Calculations on CrSb2Y6 (P-62m) with r²SCAN+rVV10 yield a nearest neighbours (Y–Cr) of 2.94 Å and a nearest neighbours (Y–Sb) of 3.18 Å.
With r2SCAN, we obtain for Ag2HfS3 (Cmce) a bulk modulus of 77 GPa.
With r²SCAN+U, we obtain for CoO6Sb2 (P321) a magnetisation of 0.12 T.
With r²SCAN+rVV10, we obtain for Bi5GePt3 (P31m) an electrons per atom (filled shells, Pt 5d) of 9.0, a band centre from the Fermi level (filled shells, Pt 5d) of -3.76 eV, an electrons per atom (filled shells, Ge 4s) of 1.7, a band centre from the Fermi level (filled shells, Ge 4s) of -8.04 eV, an electrons per atom (filled shells, Ge 4p) of 2.6 and a band centre from the Fermi level (filled shells, Ge 4p) of -3.10 eV.
With r2SCAN, we obtain for Cu5NiZn (Cm) a colour CIELAB (L*) of 85, a colour CIELAB (a*) of 0.00, a colour CIELAB (b*) of 4 and a colour CIELAB (C*) of 4.
With r2SCAN, we obtain for Hf2In5 (P4/mbm) a mean Bader basin volume (Hf) of 17.6 Å³ and a mean Bader basin volume (In) of 25.5 Å³.
With r2SCAN, we obtain for AgO3Te (P21/m) a mean Bader charge (Ag) of 0.70 e, a mean Bader charge (Te) of 2.90 e and a mean Bader charge (O) of -1.20 e.
Calculations on CaO4Rh3 (Pm-3n) with r2SCAN yield a hydrostatic bulk modulus of 213 GPa.
Calculations on Mn2P5O16 (P2/c) with r²SCAN+U yield a nearest neighbours (P–O) of 1.49 Å and a nearest neighbours (Mn–O) of 1.87 Å.
With r²SCAN+rVV10, we obtain for Cl6Hg3Se2Zr (P21/c) a bulk modulus of 24 GPa.
With GW (G₀W₀@r²SCAN), we obtain for BN3Sr3 (P4/mmm) a calculated least direct gap of 1.60 eV, a quasiparticle weight at valence top of 0.73, a quasiparticle weight at conduction bottom of 0.81, a calculated band gap with spin-orbit coupling of 1.56 eV and a calculated least direct gap with spin-orbit coupling of 1.58 eV.
Calculations on F12K4Mg3Na (Im-3m) with r2SCAN yield a colour CIELAB (L*) of 14, a colour CIELAB (a*) of -1, a colour CIELAB (b*) of -4 and a colour CIELAB (C*) of 4.